Simulation summary

methyl-terminated amorphous SiO2 with residual OH (2.8 Si-CH3 and 1.4 OH per nm²), a model of SiOCH, reaction Ru(tmm)(CO)3 → Ru(tmm)(CO)2* + CO (Ru(tmm)(CO)3 = tricarbonyl(trimethylenemethane)ruthenium) at a full inhibitor layer of HCOOH (bound by HCOOH + OH* → CHO2* + H2O; 1.4 per nm²), 1.45 nm² slab cell, gas phase at 10 Pa | transition-state theory on ωB97M-V//r2SCAN+rVV10 (remark: not checked against measurements; one patch of a glass that a learned potential made; the slab may have a lower form; with estimated vibrations) | Arrhenius activation energy of desorption of the gaseous product (250 °C) 0.20 eV | log10 of the rate constant of desorption of the gaseous product in s⁻¹ (250 °C) 12.1
a-Si3N4 with 4.3 NH2/nm² and 4.3 NH/nm², reaction [C5H7O2]* + Ru(tmm)(CO)3 → [C5H7O2]Ru(tmm)(CO)2* + CO (Ru(tmm)(CO)3 = tricarbonyl(trimethylenemethane)ruthenium) at a full inhibitor layer of acetylacetone (enol) (bound by Hacac + NH2* → C5H7O2* + NH3; 3.4 per nm²), 1.16 nm² slab cell, gas phase at 10 Pa | transition-state theory on HSE06-D3(BJ)//r2SCAN+rVV10 (remark: not checked against measurements; its edge-sharing tetrahedra may be unusually reactive; one patch of a glass that a learned potential made; the slab has a lower form; with estimated vibrations) | Arrhenius activation energy of desorption of the gaseous product (250 °C) 0.12 eV | log10 of the rate constant of desorption of the gaseous product in s⁻¹ (250 °C) 12.5